{"formula": "HfSc2BaO6", "sg": "P4/mmm, tetragonal", "xc": "DFT (PBEsol)", "remark": "doubtful", "directional harmonic mean hole mass ⟨1/m_h*⟩⁻¹ [m_e]": 0.992}
{"formula": "KGe3P3", "sg": "Pmc21", "case": "+2.4% biaxial strain in the (001) plane", "xc": "BLYP+D3", "ΔE vs. the undeformed cell [meV per atom]": 4.816, "mean in-plane stress (negative in compression) [GPa]": 1.141}